tetragonal BaLi₂GeO₄ (I-42m)
functional: HSE06
E_f: -2.25 eV per atom

Ca4Mg2Co3Rh (C2)
functional: MACE-MPA-0 (machine-learned potential)
E_f: -0.02 eV per atom

CdHfTiO5 (Cmc21)
functional: r²SCAN
E_f: -3.01 eV per atom

ellisite (Tl₃AsS₃) (R3m)
functional: LDA
remark: doubtful: it includes the strain energy of another functional's geometry
E_f: -0.29 eV per atom

TiSn4S7Se3 (P3m1)
functional: r2SCAN+D3(BJ)
E_f: -0.70 eV per atom

La3CSb (P63/mmc)
functional: r²SCAN
E_f: -0.79 eV per atom

tetragonal InZn₂AuLa (I-4m2)
functional: PBEsol
E_f: -0.46 eV per atom

tetragonal AgZrMg (P4/nmm)
functional: r²SCAN
E_f: -0.14 eV per atom

tetragonal MnCaAsH (P4/nmm)
functional: r²SCAN
remark: doubtful
E_f: -0.75 eV per atom

monoclinic Al₂In₃N₃P₂ (Cm)
functional: optB88-vdW
remark: doubtful: it includes the strain energy of another functional's geometry
E_f: -0.49 eV per atom

triclinic ordered Mg₀.₂₅Hg₀.₂₅Zn₀.₅Te₀.₂₅Se₀.₇₅ (P1)
functional: vdW-DF2
remark: doubtful: it includes the strain energy of another functional's geometry
E_f: -0.62 eV per atom

tetragonal SnAg₄Sb (P4/mmm)
functional: MS1
remark: doubtful: it includes the strain energy of another functional's geometry
E_f: 0.02 eV per atom

triclinic CaSb₂F₁₂ (P-1), 2D sheet, 1 monolayer
functional: LDA
E_f: -2.68 eV per atom

tetragonal MnUBa₂S₂O₄ (I4/mmm)
functional: PBEsol
E_f: -2.33 eV per atom

triclinic W₂La₂O₉ (P-1)
functional: PBEsol
E_f: -2.85 eV per atom
measured: formation enthalpy -3707 kJ/mol

Pb3SnO (Pm-3m)
functional: optPBE-vdW
E_f: -0.38 eV per atom

orthorhombic SnAlLiSe₄ (Imma)
functional: SevenNet-0 (machine-learned potential)
E_f: -0.75 eV per atom

trigonal Al₆Cu₂CoIr (P3m1)
functional: LDA
remark: doubtful: it includes the strain energy of another functional's geometry
E_f: -0.50 eV per atom

monoclinic ordered Bi₃Te₃.₅S₀.₅ (Cm)
functional: rev-vdW-DF2
E_f: -0.18 eV per atom

FeSi2 (Cmce)
functional: AM05
remark: doubtful: it includes the strain energy of another functional's geometry
E_f: -0.57 eV per atom
measured: formation enthalpy -19.4 kcal/mol (β-lebeauite, 298 K)

tetragonal AlMoSb (I4mm)
functional: r²SCAN
E_f: -0.15 eV per atom

TiTaAl2C4 (C2/m)
functional: PBEsol
E_f: -0.14 eV per atom

tetragonal Ni₂V₃ (I4/mmm)
functional: PBEsol
E_f: -0.17 eV per atom

trigonal LiCsTeCl₆ (P312)
functional: SevenNet-l3i5+D3(BJ) (machine-learned potential)
E_f: -1.35 eV per atom

cubic CoMn₂V (Fm-3m)
functional: PBEsol
remark: doubtful
E_f: -0.09 eV per atom

monoclinic Pt₄Y₅ (C2/m)
functional: PBEsol
E_f: -1.07 eV per atom

ScNi2B2C (I4/mmm)
functional: r²SCAN
E_f: -0.56 eV per atom

monoclinic PdPt₂IrSi₄ (Pm)
functional: r²SCAN
E_f: -0.67 eV per atom

monoclinic PbSn₂GeSeTe₃ (Pm)
functional: PET-MAD-S 1.6 (machine-learned potential)
E_f: -0.30 eV per atom

tetragonal In₄Ag₃LiBa₂ (P-4m2)
functional: PBEsol
E_f: -0.31 eV per atom

tetragonal NiPt₂W (I4/mmm)
functional: rev-vdW-DF2
remark: doubtful: it includes the strain energy of another functional's geometry
E_f: -0.25 eV per atom

orthorhombic Ni₅Cu₃Ru (Imm2)
functional: r²SCAN
E_f: 0.11 eV per atom